Simulation summary

| Compound | System | Functional | Remark | Result |
|---|---|---|---|---|
| amorphous In-Ga-Zn-O (In:Ga:Zn = 1:1:2) | Ga atom (neighbours O at 1.83, 1.84 and 1.85 Å; H at 1.62 Å; nearest metal Ga at 3.08 Å; 1.62 Å from the defect) at an O vacancy with one H 3.1 Å away (charge -1; as H on metal; the missing O was bonded to 2 Ga and 1 Zn; the metals nearest to the vacant site are In at 1.8 Å, Zn at 2.1 Å, Ga at 2.7 Å, In at 3.0 Å and Ga at 3.1 Å) | r2SCAN | not checked against measurements; a learned potential made the glass; it may ionize in a larger cell; metals trap two of the electrons, and in HSE06 such forms are almost never as stable as charge +1; without the cell's charged background, about 0.2 eV higher per unit of positive charge; with the core hole its sign may differ | initial-state contribution to the Ga 1s binding energy shift from the average over Ga atoms in the defect-free film 0.00 eV; initial-state Ga 1s core-level shift (CLS) from the same atom's binding energy in the pristine structure 0.36 eV |
| amorphous indium gallium oxide with an atomic In:Ga ratio of 1:2 | Ga atom (bonded to 4 O; 2.59 Å from the defect) at interstitial H (charge -1; as H on metal; nearest metals Ga at 1.6 Å, Ga at 2.2 Å, Ga at 2.6 Å, In at 2.8 Å and Ga at 3.1 Å) | r2SCAN | not checked against measurements; a learned potential made the glass; usually not the lowest form at this charge; without the cell's charged background, about 0.2 eV higher per unit of positive charge; with the core hole its sign may differ | initial-state contribution to the Ga 1s binding energy shift from the average over Ga atoms in the defect-free film 0.20 eV; initial-state Ga 1s core-level shift (CLS) from the same atom's binding energy in the pristine structure 0.04 eV |
| amorphous In-Ga oxide (In:Ga = 1:5) | Ga atom (bonded to 4 O; 3.51 Å from the defect) at an O vacancy (charge 0; the missing O was bonded to 1 In and 2 Ga; nearest metals Ga at 1.4 Å, In at 1.7 Å, Ga at 2.6 Å, Ga at 3.5 Å and Ga at 3.5 Å) | r2SCAN | not checked against measurements; a learned potential made the glass; includes a lasting rearrangement of the glass; with the core hole its sign may differ | initial-state contribution to the Ga 1s binding energy shift from the average over Ga atoms in the defect-free film -0.32 eV; initial-state Ga 1s core-level shift (CLS) from the same atom's binding energy in the pristine structure -0.45 eV |
| amorphous Ga-Zn oxide (Ga:Zn = 2:1) | Ga atom (bonded to 4 O; 3.88 Å from the defect) at an O vacancy holding two H (charge +2; as one H on metal and a hydroxyl; the missing O was bonded to 2 Ga and 1 Zn; nearest metals Zn at 1.7 Å, Ga at 1.8 Å, Ga at 3.1 Å, Ga at 3.3 Å and Ga at 3.3 Å) | r2SCAN | not checked against measurements; a learned potential made the glass; includes a lasting rearrangement of the glass; without the cell's charged background, about 0.2 eV higher per unit of positive charge; with the core hole its sign may differ | initial-state contribution to the Ga 1s binding energy shift from the average over Ga atoms in the defect-free film 0.34 eV; initial-state Ga 1s core-level shift (CLS) from the same atom's binding energy in the pristine structure 0.40 eV |
| amorphous gallium zinc oxide with an atomic Ga:Zn ratio of 5:1 | Ga atom (bonded to 4 O; 3.52 Å from the defect) at an O vacancy (charge 0; the missing O was bonded to 3 Ga; nearest metals Ga at 1.6 Å, Ga at 1.7 Å, Ga at 2.1 Å, Zn at 2.8 Å and Ga at 3.0 Å) | r2SCAN | not checked against measurements; a learned potential made the glass; with the core hole its sign may differ | initial-state contribution to the Ga 1s binding energy shift from the average over Ga atoms in the defect-free film -0.30 eV; initial-state Ga 1s core-level shift (CLS) from the same atom's binding energy in the pristine structure -0.12 eV |
| amorphous In-Ga-Zn-O (In:Ga:Zn = 1:3:6) | Ga atom (with a share of the trapped electrons; neighbours O at 1.86, 1.91 and 1.93 Å; nearest metal Ga at 2.43 Å; 2.82 Å from the defect) at an O vacancy holding one H (charge -1; as H on metal; the missing O was bonded to 1 Ga and 3 Zn; nearest metals Zn at 1.9 Å, Zn at 2.0 Å, Ga at 2.1 Å, Zn at 2.7 Å and Ga at 2.8 Å) | r2SCAN | not checked against measurements; a learned potential made the glass; metals trap two of the electrons, and in HSE06 such forms are almost never as stable as charge +1; without the cell's charged background, about 0.2 eV higher per unit of positive charge; with the core hole its sign may differ | initial-state contribution to the Ga 1s binding energy shift from the average over Ga atoms in the defect-free film 0.20 eV; initial-state Ga 1s core-level shift (CLS) from the same atom's binding energy in the pristine structure 0.09 eV |
| amorphous gallium zinc oxide with an atomic Ga:Zn ratio of 1:1 | Ga atom (bonded to 5 O; to 4 O without the defect; 3.88 Å from the defect) at interstitial H (charge -1; as H on metal; nearest metals Ga at 1.5 Å, Zn at 2.1 Å, Ga at 2.7 Å, Zn at 2.9 Å and Ga at 3.1 Å) | r2SCAN | not checked against measurements; a learned potential made the glass; usually not the lowest form at this charge; includes a lasting rearrangement of the glass; without the cell's charged background, about 0.2 eV higher per unit of positive charge; with the core hole its sign may differ | initial-state contribution to the Ga 1s binding energy shift from the average over Ga atoms in the defect-free film 0.12 eV; initial-state Ga 1s core-level shift (CLS) from the same atom's binding energy in the pristine structure 0.12 eV |
| amorphous indium gallium oxide with an atomic In:Ga ratio of 1:1 | Ga atom (with a share of the trapped electrons; neighbours O at 1.89, 1.89, 2.02 and 2.16 Å; nearest metal In at 2.72 Å; 1.71 Å from the defect) at an O vacancy holding one H (charge -1; as H on metal; the missing O was bonded to 1 In and 3 Ga; nearest metals In at 1.5 Å, Ga at 1.7 Å, Ga at 2.1 Å, Ga at 2.7 Å and Ga at 3.0 Å) | r2SCAN | not checked against measurements; a learned potential made the glass; metals trap two of the electrons, and in HSE06 such forms are almost never as stable as charge +1; includes a lasting rearrangement of the glass; without the cell's charged background, about 0.2 eV higher per unit of positive charge; with the core hole its sign may differ | initial-state contribution to the Ga 1s binding energy shift from the average over Ga atoms in the defect-free film 0.04 eV; initial-state Ga 1s core-level shift (CLS) from the same atom's binding energy in the pristine structure 0.06 eV |
| amorphous In-Ga-Zn-O (In:Ga:Zn = 1:3:2) | Ga atom (with a share of the trapped electrons; neighbours O at 1.87, 1.92 and 1.93 Å; nearest metal Ga at 2.50 Å; 1.6 Å from the defect) at an O vacancy with one H 2.2 Å away (charge -1; as H on metal; the missing O was bonded to 3 Ga; the metals nearest to the vacant site are Ga at 1.6 Å, Ga at 1.6 Å, Ga at 2.5 Å, Ga at 3.2 Å and Ga at 3.3 Å) | r2SCAN | not checked against measurements; a learned potential made the glass; metals trap two of the electrons, and in HSE06 such forms are almost never as stable as charge +1; without the cell's charged background, about 0.2 eV higher per unit of positive charge; with the core hole its sign may differ | initial-state contribution to the Ga 1s binding energy shift from the average over Ga atoms in the defect-free film 0.44 eV; initial-state Ga 1s core-level shift (CLS) from the same atom's binding energy in the pristine structure -0.11 eV |
| amorphous In-Ga-Zn-O (In:Ga:Zn = 3:2:1) | Ga atom (bonded to 4 O; 2.96 Å from the defect) at an O vacancy with one H 2.8 Å away (charge -1; as H on metal; the missing O was bonded to 4 In; the metals nearest to the vacant site are In at 1.7 Å, In at 2.0 Å, In at 2.2 Å, In at 2.4 Å and Ga at 3.4 Å) | r2SCAN | not checked against measurements; a learned potential made the glass; it may ionize in a larger cell; metals trap two of the electrons, and in HSE06 such forms are almost never as stable as charge +1; without the cell's charged background, about 0.2 eV higher per unit of positive charge; with the core hole its sign may differ | initial-state contribution to the Ga 1s binding energy shift from the average over Ga atoms in the defect-free film -0.16 eV; initial-state Ga 1s core-level shift (CLS) from the same atom's binding energy in the pristine structure -0.14 eV |
| amorphous indium gallium oxide with an atomic In:Ga ratio of 2:1 | Ga atom (neighbours O at 1.82, 1.87, 1.95, 2.02 and 2.13 Å; nearest metal In at 3.03 Å), quenched structure 8, no defects | r2SCAN | not checked against measurements; a learned potential made the glass | initial-state contribution to the Ga 1s binding energy shift from the average over Ga atoms in the defect-free film -0.12 eV |
| amorphous In-Ga-Zn-O (In:Ga:Zn = 2:3:1) | Ga atom (bonded to 4 O; 2.40 Å from the defect) at interstitial H (charge -1; as H on metal; nearest metals Ga at 1.5 Å, Ga at 2.4 Å, Ga at 2.8 Å, Ga at 3.1 Å and Ga at 3.3 Å) | r2SCAN | not checked against measurements; a learned potential made the glass; usually not the lowest form at this charge; includes a lasting rearrangement of the glass; without the cell's charged background, about 0.2 eV higher per unit of positive charge; with the core hole its sign may differ | initial-state contribution to the Ga 1s binding energy shift from the average over Ga atoms in the defect-free film -0.37 eV; initial-state Ga 1s core-level shift (CLS) from the same atom's binding energy in the pristine structure -0.61 eV |
| amorphous gallium zinc oxide with an atomic Ga:Zn ratio of 1:5 | Ga atom (with a share of the trapped electrons; neighbours O at 1.87, 1.87 and 1.89 Å; nearest metal Ga at 2.50 Å; 1.58 Å from the defect) at an O vacancy with one H 2.3 Å away (charge -1; as H on metal; the missing O was bonded to 2 Ga and 1 Zn; the metals nearest to the vacant site are Ga at 1.6 Å, Ga at 1.8 Å, Zn at 2.5 Å, Zn at 2.9 Å and Zn at 3.3 Å) | r2SCAN | not checked against measurements; a learned potential made the glass; metals trap two of the electrons, and in HSE06 such forms are almost never as stable as charge +1; without the cell's charged background, about 0.2 eV higher per unit of positive charge; with the core hole its sign may differ | initial-state contribution to the Ga 1s binding energy shift from the average over Ga atoms in the defect-free film -0.12 eV; initial-state Ga 1s core-level shift (CLS) from the same atom's binding energy in the pristine structure 0.08 eV |
| amorphous Ga2O3 | Ga atom (neighbours O at 1.83, 1.83, 1.86 and 1.90 Å; nearest metal Ga at 3.07 Å), defect-free, quenched sample 5 | r2SCAN | not checked against measurements; a learned potential made the glass | initial-state contribution to the Ga 1s binding energy shift from the average over Ga atoms in the defect-free film 0.13 eV |
| amorphous In-Ga-Zn oxide (In:Ga:Zn = 4:1:1) | Ga atom (neighbours O at 1.82, 1.86 and 1.86 Å; H at 1.65 Å; nearest metal In at 3.14 Å; 1.65 Å from the defect) at an O vacancy holding one H (charge +1; as H on metal; the missing O was bonded to 2 In, 1 Ga and 1 Zn; nearest metals Ga at 1.9 Å, In at 2.3 Å, Zn at 2.5 Å, In at 2.7 Å and In at 3.9 Å) | r2SCAN | not checked against measurements; a learned potential made the glass; without the cell's charged background, about 0.2 eV higher per unit of positive charge; with the core hole its sign may differ | initial-state contribution to the Ga 1s binding energy shift from the average over Ga atoms in the defect-free film 0.44 eV; initial-state Ga 1s core-level shift (CLS) from the same atom's binding energy in the pristine structure 0.40 eV |
| amorphous phase of InGaZnO₄ (3 K/ps quench) | Ga atom (neighbours O at 1.82, 1.95 and 1.98 Å; H at 1.56 Å; nearest metal Zn at 3.08 Å; 1.56 Å from the defect) at an O vacancy holding one H (charge -1; as H on metal; the missing O was bonded to 3 Ga; nearest metals Ga at 1.7 Å, Ga at 2.0 Å, Ga at 2.2 Å, Ga at 3.0 Å and Zn at 3.3 Å) | r2SCAN | not checked against measurements; a learned potential made the glass; metals trap two of the electrons, and in HSE06 such forms are almost never as stable as charge +1; without the cell's charged background, about 0.2 eV higher per unit of positive charge; with the core hole its sign may differ | initial-state contribution to the Ga 1s binding energy shift from the average over Ga atoms in the defect-free film -0.17 eV; initial-state Ga 1s core-level shift (CLS) from the same atom's binding energy in the pristine structure -0.26 eV |
| amorphous In-Ga-Zn oxide (In:Ga:Zn = 1:4:1) | Ga atom (neighbours O at 1.84, 1.88, 1.94 and 1.94 Å; nearest metal Ga at 3.17 Å; 1.95 Å from the defect) at an O vacancy (charge +2; the missing O was bonded to 2 Ga and 2 Zn; nearest metals Ga at 2.0 Å, Zn at 2.4 Å, Ga at 2.8 Å, Zn at 2.9 Å and Zn at 3.3 Å) | r2SCAN | not checked against measurements; a learned potential made the glass; without the cell's charged background, about 0.2 eV higher per unit of positive charge; with the core hole its sign may differ | initial-state contribution to the Ga 1s binding energy shift from the average over Ga atoms in the defect-free film 0.82 eV; initial-state Ga 1s core-level shift (CLS) from the same atom's binding energy in the pristine structure 0.46 eV |
| amorphous In-Ga-Zn oxide (In:Ga:Zn = 2:1:3) | Ga atom (neighbours O at 1.80, 1.87 and 1.88 Å; H at 1.61 Å; nearest metal Zn at 2.88 Å; 1.61 Å from the defect) at interstitial H (charge -1; as H on metal; nearest metals Ga at 1.6 Å, In at 2.1 Å, In at 2.9 Å, Zn at 3.4 Å and Ga at 3.7 Å) | r2SCAN | not checked against measurements; a learned potential made the glass; usually not the lowest form at this charge; includes a lasting rearrangement of the glass; without the cell's charged background, about 0.2 eV higher per unit of positive charge; with the core hole its sign may differ | initial-state contribution to the Ga 1s binding energy shift from the average over Ga atoms in the defect-free film 0.49 eV; initial-state Ga 1s core-level shift (CLS) from the same atom's binding energy in the pristine structure 0.45 eV |
| amorphous gallium zinc oxide with an atomic Ga:Zn ratio of 1:2 | Ga atom (bonded to 4 O; 2.59 Å from the defect) at interstitial H (charge +1; as a hydroxyl; nearest metals Zn at 2.3 Å, Zn at 2.4 Å, Ga at 2.6 Å, Zn at 2.7 Å and Zn at 3.1 Å) | r2SCAN | not checked against measurements; a learned potential made the glass; includes a lasting rearrangement of the glass; without the cell's charged background, about 0.2 eV higher per unit of positive charge; with the core hole its sign may differ | initial-state contribution to the Ga 1s binding energy shift from the average over Ga atoms in the defect-free film 0.36 eV; initial-state Ga 1s core-level shift (CLS) from the same atom's binding energy in the pristine structure 0.15 eV |
| amorphous In-Ga-Zn-O (In:Ga:Zn = 10:1:1) | Ga atom (neighbours O at 1.84, 1.85, 1.90 and 1.91 Å; nearest metal In at 2.96 Å), quenched structure 7, no defects | r2SCAN | not checked against measurements; a learned potential made the glass | initial-state contribution to the Ga 1s binding energy shift from the average over Ga atoms in the defect-free film 0.14 eV |
| amorphous In-Ga-Zn-O (In:Ga:Zn = 1:2:1) | Ga atom (bonded to 4 O; 3.84 Å from the defect) at interstitial H (charge +1; as a hydroxyl; nearest metals Zn at 2.4 Å, Ga at 2.5 Å, In at 2.7 Å, Zn at 2.8 Å and Zn at 2.9 Å) | r2SCAN | not checked against measurements; a learned potential made the glass; without the cell's charged background, about 0.2 eV higher per unit of positive charge; with the core hole its sign may differ | initial-state contribution to the Ga 1s binding energy shift from the average over Ga atoms in the defect-free film 0.71 eV; initial-state Ga 1s core-level shift (CLS) from the same atom's binding energy in the pristine structure 0.20 eV |